Computed values

PET-OMAD-S (machine-learned potential) predicts that ordered Ca2Si0.5Ge0.5 (R-3m) (remark: without LO-TO splitting) has a highest phonon wavenumber at q = 0 (without LO–TO splitting) of 225 cm⁻¹.
LDA predicts that Sn3SSe3Te2 (P3m1) has an average DOS within approximately ±0.2 eV of the Fermi level of 0.273 states/eV per atom.